When CaMoN3 (#12) is calculated with r2SCAN, the cell volume per atom is 14.0 Å³ per atom.